* Ta at the (20-21)[1-210] symmetric tilt grain boundary in hcp Ru, substituting for Ru 2.2 Å from the boundary plane, one solute atom per 0.72 nm²: r2SCAN meta-GGA (remark: this method missed its lab check) segregation energy from a substitutional site in bulk Ru (negative if bound) -0.08 eV